With r2SCAN+rVV10, we obtain for a surface Si atom (bonded to F and 3 O, and to N of the adsorbate; 1.2 Å below the adsorbate-free surface's top heavy atom) beside reacted Zr(NMe2)4 (split into C6H18FN3Zr (with F from the slab, on O and Si) and C2H6N (on Si)) on α-cristobalite SiO2(101) surface with 4.9 F atoms per nm² (coverage 0.61 × 10¹⁴ cm⁻²) (remark: other products may be lower) a bond length Si-F of 1.63 Å, a shortest bond length Si-O of 1.65 Å, a longest bond length Si-O of 1.71 Å and a bond length Si-N (to the adsorbate) of 1.92 Å.

With DFT-PBEsol, we obtain for the (Si_Ge–F_i) defect complex in alpha-germanium (in the +1 charge state, C1 point group, lattice fixed at experiment) a bond length Si-F (at the defect, 64-site cell, one k-point) of 1.707 Å.